Calculated properties

Task: estimate the HSE06 result for Hf adsorbed on free-standing single-layer InSe (remark: such values missed their lab check).
Answer: ε(2+/+) − Ev 0.53 eV, Ec − ε(2+/+) 1.74 eV and CTL (+2/+1) w.r.t. vacuum -5.91 eV

Q: What does HSE06 give for a substitutional fluorine impurity (F_O) in amorphous In-Ga-Zn-O of composition In:Ga:Zn = 10:1:1 (site mean, EF set to the CBM, μ values = ½E(F₂) and ½E(O₂)) (remark: a learned potential made the glass; not checked against measurements; the sites that gave a value needn't be typical; some sites trap no further electrons; some of its traps are shallow in r2SCAN, and may ionise in a larger cell)?
A: The E^f (q = -1) is 0.89 eV.

Task: estimate the HSE06+rVV10 on r2SCAN+rVV10 geometries result for one Sr atom on free-standing pristine monolayer 1H-MoSe2 (remark: the same calculation in r2SCAN+rVV10 missed its lab check).
Answer: Eb at the lowest-energy site, relative to the free atom (positive = bound) 1.31 eV and energy at the penetration transition state, referenced to the free atom 3.50 eV

Task: estimate the PBE0-D3(BJ) result for the gas-phase reaction HfMe4 → HfMe3 + Me.
Answer: Hf-C bond distance to the departing ligand in the reactant complex 2.199 Å, total Mayer-Wiberg bond order to the leaving ligand 0.89, inverse compliance constant of the breaking bond 195 N/m, net charge on the dissociating ligand in the undissociated reactant from Bader analysis -0.58 e and De to unrelaxed fragments 386 kJ/mol

Q: What does PBE0-D3(BJ)//ωB97X-D3(BJ) give for electron-attachment-induced OH loss from gas-phase Ta(OH)₂ giving Ta(OH)⁻ (remark: not checked against measurements; a ground state's spin is unsure)?
A: The thermochemical threshold at 0 K is 5.19 eV.

Q: What does ωB97M-V//r2SCAN+rVV10 give for the reaction Ru(C6H6)(chd·H)* + H2 → RuH(C6H6)(chd·H)* + H* (with that H on an atom that held the fragment) on amorphous Si3N4 with 4.3 NH2 and 4.3 NH per nm², carrying the product of N-H* + Ru(C6H6)(chd) → N-Ru(C6H6)(chd·H)* (1.16 nm² cell) (remark: not checked against measurements; a lower path may exist; its edge-sharing tetrahedra may be unusually reactive; one patch of a glass that a learned potential made; the precursor's own reaction is doubtful; the slab has a lower form)?
A: The ΔE‡ (from the adsorbed state) is 0.56 eV, the ETS relative to the separated reactants is 0.42 eV and the largest barrier from any local minimum along the path is 0.91 eV.

Q: What does LDA give for wurtzite ZnO with Be on 8.33% of the cation sites ((0001) film at +1% biaxial strain, one quasi-random Zn44Be4O48 cell) (remark: not checked against measurements)?
A: The open-circuit longitudinal sound velocity along the c axis is 6.59 km/s.

Task: estimate the r2SCAN result for interstitial Cu in amorphous Ge₂As₃Se₅ (total cell charge +1, mean over cells of the lowest-energy site) (remark: a learned potential made the glass; the guest binds to a flaw of the glass in some cells).
Answer: QTAIM charge of Cu 0.40 e and total magnetic moment 0 Bohr magnetons

Task: estimate the PBEsol ΔSCF on r2SCAN+rVV10 geometries result for a Mo atom (in C5MoO5; bonded to 5 C, and to 4 W of the surface) of the adsorbed product of the step Mo(CO)6 → Mo(CO)5* + CO* on uncovered (110) face of tungsten (coverage 0.88 × 10¹⁴ cm⁻²) (remark: its lab check passed, but had no case like this; its calibration, in a metal, may not carry over; the product may have lower forms; less sure for a transition metal in a compound).
Answer: Mo 3d5/2 core-level binding energy (CLBE, Fermi-level reference, aligned to one measured peak) 227.62 eV

Q: What does transition-state theory with Eckart tunneling on ωB97M-V//ωB97X-D3(BJ) give for the ligand-exchange pathway from SiH₂I₂ + BH₃ to SiH₃I + BH₂I in the gas phase (remark: not checked against measurements)?
A: The log₁₀ reaction probability per collision (100 °C, high-pressure limit) is -10.7, the log₁₀ reaction probability per collision (200 °C, high-pressure limit) is -9.3, the log₁₀ reaction probability per collision (300 °C, high-pressure limit) is -8.4 and the log₁₀ reaction probability per collision (400 °C, high-pressure limit) is -7.8.

Q: What does r2SCAN on PBEsol geometries give for randomly distributed substitutional Ge on Si sites in MoSi₂ [I4/mmm, No. 139] (concentration 9% on the silicon sublattice, 5.8 per 100 sites overall)?
A: The electronic density of states at the Fermi energy, N(EF) is 0.067 states/(eV atom).

Q: What does r2SCAN+rVV10 give for the reaction Si-O + H2O → Si-OH + H-O of one molecule with one Si-O bond in densified amorphous SiO2 (at one 1.62 Å bond picked as typical, with the attacked Si bonded to 4 O, and the leaving O to 2 Si at an angle of 137° to the bond) (remark: the glass is a bond-switching model; other bonds change too)?
A: The change in zero-point energy on forming the prereaction complex from the gas-phase molecule and the empty glass is 0.15 eV.

Q: What does r2SCAN + Boltzmann transport give for B₂CoW₂ [Immm, No. 71] (remark: this method missed its lab check)?
A: The electron-phonon resistivity at 673 K along [100] is 47.4 μΩ-cm, the ρph along the b axis at 673 K is 34.3 μΩ-cm, the phonon-limited electrical resistivity along c at 673 K is 64.5 μΩ-cm and the ρph,avg at 673 K (average over directions) is 45.6 μΩ-cm.

Task: estimate the optB88-vdW on rev-vdW-DF2 geometries result for an ordered monolayer of the carboxylic acid C3H6O2 (R-COOH → RCOO* + ½ H2, R = ethyl) on clean Ru(0001) single-crystal surface (remark: not checked against measurements; a small difference, which magnifies errors).
Answer: differential reaction energy per molecule from 3.97 to 4.54 molecules/nm² (negative = favorable) -2.4 eV and differential reaction energy per molecule from 4.54 to 5.29 molecules/nm² (negative = favorable) -1.4 eV

Task: estimate the LDA result for polar orthorhombic (Pca21) Hf0.5Zr0.5O2 with La on 6.25% of the cation sites and compensating vacancies on 1.56% of the O sites (clamped to the polar phase's (111) plane at +2% biaxial strain, in its own lowest orientation, one quasi-random Hf15Zr15La2O63 cell) (remark: not checked against measurements).
Answer: shortest pseudocubic lattice parameter 5.065 Å, bpc (apc ≤ bpc ≤ cpc) 5.091 Å and longest edge of the pseudocubic cell 5.263 Å

Task: estimate the scalar-relativistic LDA result for an isolated pair of neutral Ti and Y atoms (lowest electronic state found, classical scattering by the repulsive part of the potential, by centre-of-mass energy) (remark: not checked against measurements).
Answer: σMT(E = 100 eV) 3.93 Å², σMT(E = 300 eV) 2.45 Å², σMT(E = 1000 eV) 1.30 Å² and σMT(E = 3000 eV) 0.635 Å²

Q: What does HSE06 on r2SCAN+rVV10 geometries give for Si-doped tetragonal HfO₂ (P42/nmc) with 6.25% of the cation sites substituted (εxx = εyy = 0% referred to the polar phase's (111) plane, this phase's own lowest-energy orientation, one SQS realization, Hf₃₀Si₂O₆₄) (remark: not checked against measurements; the tetragonal cell is distorted, and is tetragonal only on average)?
A: The computed band gap Eg (counting any defect levels) is 6.28 eV.

Q: What does LAK + Boltzmann transport with a constant relaxation time give for Ca₄Pd₄Si₃ [C2/c, No. 15] (relaxed using the r2SCAN functional, b the shortest axis and a the longest) (remark: the same calculation in r2SCAN missed its lab check on Hall coefficients for a constant mean free path)?
A: The low-field ordinary Hall constant at 295 K, averaged over field directions (positive if hole-like) is 3.45 ×10⁻¹⁰ m³/C.

Q: What does a mean-field microkinetic model on rev-vdW-DF2 (worse than guessing on published processes) give for thermal atomic layer deposition of TiAl on the Al-terminated (110) surface of γ-TiAl with a TiF₄/AlCl₃/H₂ pulse sequence (doses: 10 Pa for 2 s then 100 Pa for 10 s then 100 Pa for 10 s, with 5 s purges) (remark: this model missed its lab check; saturation is unsure, as dense layers rebuild the surface; etching; that may be false, as this functional puts deposition too far uphill; the outcome rests on a by-product's vapour pressure, which is very unsure)?
A: The net per-cycle Al growth at 300 °C is -1.5 atoms/nm² and the net per-cycle Ti growth at 300 °C is -1.5 atoms/nm².

Q: What does one-shot HSE06 on r2SCAN+rVV10 orbitals and geometries give for a free-standing HfO₂ slab (parent phase: monoclinic P21/c, orientation: (1̄01), cation layers: 8) (3 HCl(ads) per side per cell, cell area 35 Å²) (remark: not checked against measurements; some molecules are loosely bound and turn easily; sensitive to the arrangement of H; the k-mesh can miss a band edge)?
A: The ionization energy averaged over both surfaces is 8.64 eV, the depth of the conduction band minimum below the vacuum level, averaged over both faces is 2.85 eV and the computed band gap Eg (counting any surface states) is 5.78 eV.

Task: estimate the HSE06 result for Pt_Hf in ordered Hf₀.₅Zr₀.₅O₂ [Pc, No. 7] (chemically ordered alloy, most stable configuration at every charge state) (remark: the supercell may bias an open shell's anisotropy; not checked against measurements).
Answer: P_min (q = -1, EF at VBM), lowest principal value of the elastic dipole tensor Pij (P > 0 for expansion) -3.0 eV, middle eigenvalue of the elastic dipole tensor, charge state -1, EF at the valence band maximum (positive for lattice expansion) 1.0 eV and P1 in the -1 charge state for EF = Ev (elastic dipole principal values ordered P1 ≥ P2 ≥ P3, positive for dilatation of the crystal) 8.7 eV

Q: What does ωB97X-D3(BJ) give for gaseous W(CO)3(NH3)⁺ (doublet, cation of: amminetricarbonyltungsten)?
A: The zero-point energy correction is 1.734 eV.

Task: estimate the r2SCAN+rVV10 result for an inhibitor layer of ethanethiol (bound by EtSH → C2H5S* + ½ H2) on clean (111) facet of Cu (simulation cell cross-section 1.48 nm²) (remark: this method missed its lab check on layers' densities and losses).
Answer: areal density at saturation (limit: no sites left, or further molecules bound more than 1.0 eV less strongly than the first) 6.1 molecules per nm²

Task: estimate the r2SCAN+rVV10 result for interstitial H in 2H-MoS2 [P63/mmc].
Answer: number of unpaired electrons in the +1 charge state 0.0, number of unpaired electrons in the 0 charge state 1, number of unpaired electrons in the -1 charge state 0.0 and local magnetic moment on the H atom in charge state 0, within its PAW sphere 0.07 Bohr magnetons

Task: estimate the rev-vdW-DF2//PBE0-D3(BJ) result for the gas-phase reaction Co(Me-amd)2 → Co(Me-amd)(CH3) + CH3NCNCH3 (Me-amd: N,N'-dimethylacetamidinate) (remark: not checked against measurements; a ground state's spin is unsure).
Answer: ΔHr(T = 298 K) 212.1 kJ/mol

Task: estimate the HSE06 on r2SCAN geometries result for Te-doped 4H-SiC (P6₃mc, 3.0×10²¹ cm⁻³, 6.25% of C sites substituted) (neutral dopant in a periodic supercell, hexagonal site with 4 Si neighbors, undoped r2SCAN lattice parameters, 3m site symmetry, without SOC) (remark: not checked against measurements; another form is close in energy, and other methods may prefer it; the valence band edge is ill-defined).
Answer: computed mean energy of the second-lowest impurity band in the gap (above the valence band edge) 1.25 eV, computed bottom of the second-lowest impurity band in the gap (above the valence band edge) 0.89 eV, computed top of the second-lowest impurity band in the gap (above the valence band edge) 1.75 eV, filling of the second-lowest impurity band in the gap 100 %, share on Te of the second-lowest impurity band in the gap 18 % and share on Te's neighbors of the second-lowest impurity band in the gap 32 %

Task: estimate the RPBE//rev-vdW-DF2 result for the reaction chain-C6* → 2 CCC* on Al/Ir-terminated IrAl(110) (chain-C6: a chain of bare carbon atoms) (remark: not checked against measurements).
Answer: reaction energy relative to isolated adsorbed species, without coadsorbate interactions 0.71 eV

Task: estimate the r2SCAN result for an O atom (bonded to 2 In and 2 Zn; 3.54 Å from the defect) at an O vacancy (charge 0; the missing O was bonded to 2 In and 1 Zn; nearest metals Zn at 1.6 Å, In at 1.9 Å, In at 2.3 Å, Zn at 2.7 Å and Zn at 3.1 Å) in amorphous In-Zn oxide (In:Zn = 1:3) (remark: such values missed their lab check; a learned potential made the glass; it may ionize in a larger cell).
Answer: nuclear quadrupole coupling constant C_Q of ¹⁷O 3.17 MHz and electric-field-gradient (EFG) asymmetry η 0.53

Q: What does rev-vdW-DF2 give for star-C4 adsorbed on Si-terminated MnP-type RhSi(011) (axes b < a < c) (star-C4: three bare carbon atoms around a fourth) (remark: this method missed its lab check)?
A: The formation energy relative to CH₄(g) and H₂(g) is 9.67 eV.

Q: What does DD-PBE0 on HSE06 geometries give for Nᵢ in OZn (charge +2, spin 1/2, about Cs symmetry, nucleus: Zn with 4 O at 1.93 to 2.15 Å, 2.88 Å from the atom with the most spin, mean of 2 alike) (remark: this charge is never the stable one; the isotropic part lacks core polarization)?
A: The ⁶⁷Zn Fermi contact parameter a is 6.97 MHz and the ⁶⁷Zn anisotropic hyperfine constant b (A∥ = a + 2b) is 1.02 MHz.

Task: estimate the HSE06 on r2SCAN geometries result for an In atom (bonded to 5 O and 1 H; to 6 O without the defect; 2.26 Å from the defect) at an O vacancy holding two H (charge +2; as one H on metal and a hydroxyl; the missing O was bonded to 2 In and 1 Ga; nearest metals Ga at 1.9 Å, In at 2.3 Å, In at 2.3 Å, Ga at 3.6 Å and In at 3.7 Å) in amorphous In-Ga-O with In:Ga = 1:1 (remark: such values missed their lab check, which had only other elements; a learned potential made the glass).
Answer: ¹¹⁵In NQCC (C_Q) -112 MHz

Q: What does harmonic transition-state theory on RPBE//rev-vdW-DF2 give for the Cl-transfer step from adsorbed CH₃Cl to the Co(0001) surface, CH₃Cl* → CH₃* + Cl* (remark: the reactant is unbound in this method, so this means little)?
A: The log10 of the forward rate constant in s⁻¹ at 200 °C is 8.6, the log10 of the forward rate constant in s⁻¹ at 300 °C is 9.5 and the log10 of the forward rate constant in s⁻¹ at 400 °C is 10.2.